Simulation summary

r²SCAN predicts that D8₈ Mn$_{5}$Si$_{3}$ has a net magnetic moment of 1.75 μB/atom.